| crystal | method | remark | step-edge diffusion hop rate per path along the lower side of the step at 25 °C [s⁻¹] | step-edge diffusion hop rate per path along the lower side of the step at 100 °C [s⁻¹] | step-edge diffusion hop rate per path along the lower side of the step at 250 °C [s⁻¹] | step-edge diffusion hop rate per path along the lower side of the step at 400 °C [s⁻¹] |
|---|---|---|---|---|---|---|
| single Nb adatom at a square-microfacet (A-type) step on the Al(111) surface | transition-state theory on RPBE with r²SCAN+rVV10's prefactor | the same calculation in r2SCAN+rVV10 missed its lab check on barriers; the adatom is metastable, as it's lower once it enters or rearranges the surface; functionals disagree on its spin | 800000 | 1.7e+07 | 5.6e+08 | 3.9e+09 |